Calculated properties

m-ZrO2(-111) hydroxylated with 4.5 bridging OH nm⁻², tetrakis(dimethylamido)zirconium adsorbed on a full inhibitor layer of (dimethylamino)trimethylsilane (bound by SiMe3(NMe2) + H* → SiC3H9* + C2H7N; 3.0 per nm²), less one molecule per cell,, 1.33 nm² cell | r²SCAN+rVV10 | minimum interatomic distance between C of the adsorbed molecule and Zr of the substrate surface 2.80 angstrom | minimum interatomic distance between N of the adsorbed molecule and Zr of the substrate surface 2.34 angstrom | minimum interatomic distance between Zr of the adsorbed molecule and O of the substrate surface 2.21 angstrom | vertical position of the precursor's Zr atom relative to the topmost non-hydrogen atom of the unperturbed layer, positive above -0.6 angstrom | adsorbate net charge from Bader analysis 0.09 e